Simulation summary

fluorite-type silica; DFT (r2SCAN) (remark: doubtful: it includes the strain energy of another functional's geometry); total energy with respect to the Pna21 structure: 1299 meV per atom